Task: estimate the DFT (PBEsol) result for K2SnCl6 (P21/c) (+2.4% biaxial strain in the (010) plane, other dimensions held) (remark: doubtful).
Answer: mh* (harmonic average over directions) 3.805 mₑ